Calculated properties

Formula  Symmetry  System  Functional  Calculated bandgap energy [eV]
rhombohedral KTlI2  R3m  +3% uniaxial strain along [11-20]  DD-RSH-CAM  4.50